Computed values

With PBE+D3(BJ), we obtain for W3VSe6Te2 in P3m1 a formation energy of -0.45 eV per atom.

With PET-OMat-S (machine-learned potential), we obtain for TaNbO5 in Pm (+3% biaxial strain in the (001) plane, other dimensions held) an energy relative to the unstrained cell of 39.09 meV/atom and a mean in-plane stress, positive in tension of 13.61 GPa.

Calculations on NaLaTi$_{2}$O$_{6}$ (sodium lanthanum titanate) in No. 225 with PBEsol yield a volume of 11.5 Å³ per atom.

Calculations on BiTaC$_{2}$ (bismuth tantalum carbide) in No. 156 with LDA yield a calculated band gap of 0.00 eV.

With PBEsol, we obtain for HfNiSi4 in P2/c (at 12 GPa) a volume of 13.0 Å³ per atom.

Calculations on the Pt-Rh-Al compound PtRh$_{4}$Al$_{5}$ in No. 83 with PBEsol yield a density of states within about 0.2 eV of the Fermi level of 0.270 states/eV per atom.

With PET-OMat-S (machine-learned potential), we obtain for RuV2WO10 in Pmn21 (+1% biaxial strain in the (001) plane) a volume of 16.9 Å³ per atom.

Calculations on SnGe4Si in C2 with GFN1-xTB (tight binding) yield a bulk modulus of 52 GPa.